Computed values

r2SCAN on HSE06 geometries gives a Ti(Mg)-B(Mg) pair in Mg1 O1 (charge +1, spin 1, about C1 symmetry, nucleus: Mg with 5 O at 2.01 to 2.10 Å, 3.05 Å from the atom with the most spin) (remark: the isotropic part lacks core polarization) an isotropic hyperfine constant a(²⁵Mg) of -1.33 MHz and an anisotropic ²⁵Mg hyperfine coupling constant b (A∥ = a + 2b) of -0.33 MHz.
DD-PBE0 on HSE06 geometries predicts that Mg on In's site next to Mg on In's site in bixbyite In2O3 (Ia-3) (charge -1, spin 1/2, on the In site with 6 O at a mean 2.18 Å and the In site with 6 O at a mean 2.19 Å, about C1 symmetry, nucleus: Mg with 6 O at 2.12 to 2.26 Å, part of the defect, 2.26 Å from the atom with the most spin) (remark: this charge is never the stable one; the isotropic part lacks core polarization) has an isotropic hyperfine constant a(²⁵Mg) of 1.71 MHz and an anisotropic ²⁵Mg hyperfine coupling constant b (A∥ = a + 2b) of -0.21 MHz.
HSE06 predicts that a Mg(Al)-Hf(Al) pair in theta-Al₂O₃ (charge +1, spin 1/2, on the Al site with 6 O at a mean 1.93 Å and the Al site with 6 O at a mean 1.93 Å, about C1 symmetry, nucleus: Mg with 6 O at 1.97 to 2.09 Å, part of the defect, 2.08 Å from the atom with the most spin) (remark: HSE06, which gave the structure, may spread the hole too far; the isotropic part lacks core polarization) has an isotropic hyperfine constant a(²⁵Mg) of 1.97 MHz and an anisotropic ²⁵Mg hyperfine coupling constant b (A∥ = a + 2b) of -0.26 MHz.
DD-PBE0 on HSE06 geometries gives a Mg(B)-C(N) pair in zinc-blende BN (charge -1, spin 1/2, about C3v symmetry, nucleus: Mg with 3 N at 1.83 Å and 1 C at 1.88 Å, part of the defect, 1.88 Å from the atom with the most spin) (remark: the isotropic part lacks core polarization) an isotropic hyperfine constant a(²⁵Mg) of -36.3 MHz and an anisotropic ²⁵Mg hyperfine coupling constant b (A∥ = a + 2b) of -6.91 MHz.
r2SCAN on HSE06 geometries predicts that a Mg(Hf)-C(O) pair in baddeleyite-type HfO₂ (charge +1, spin 1/2, on the O site with 3 Hf at a mean 2.08 Å, about C1 symmetry, nucleus: Mg with 6 O at 1.97 to 2.46 Å and 1 C at 2.16 Å, part of the defect, 2.16 Å from the atom with the most spin) (remark: the isotropic part lacks core polarization) has an isotropic hyperfine constant a(²⁵Mg) of -13.5 MHz and an anisotropic ²⁵Mg hyperfine coupling constant b (A∥ = a + 2b) of -1.94 MHz.
HSE06 predicts that a Mg(Si)-Ga(Si) pair in 4H-SiC (4H polytype, charge -1, spin 1, on the hexagonal site of Si and the quasi-cubic site of Si, about C1 symmetry, nucleus: Mg with 4 C at 2.06 to 2.16 Å, part of the defect, 2.11 Å from the atom with the most spin) (remark: the ground state is unsure; the isotropic part lacks core polarization) has an isotropic hyperfine constant a(²⁵Mg) of 5.24 MHz and an anisotropic ²⁵Mg hyperfine coupling constant b (A∥ = a + 2b) of 1.83 MHz.